First-principles data

B2Ni2Y (C2/c, No. 15) by HSE06 (remark: doubtful: it includes the strain energy of another functional's geometry) → formation energy -0.6 eV/atom
Br4I2NbO2Ta (Cm, No. 8) by r2SCAN-L (remark: doubtful: it includes the strain energy of another functional's geometry) → mixing energy relative to NbOBr2I and TaOBr2I in the C2/m structure -0.118 meV atom⁻¹
CaGe2Br6 (R-3m) by r2SCAN+rVV10 → ρ_calc 4.074 g/cc, mean nearest-neighbour distance 2.839 angstrom, cell parameter a 4.068 angstrom, lattice parameter c 56.72 angstrom, mean distance between the germanium site and the 6 closest atoms 2.827 angstrom
CsH4Rb3Se4 (P1, No. 1) by r2SCAN+D3(BJ)-ATM → one-third of the trace of the high-frequency dielectric tensor 2.855, direction-averaged n(0) 1.690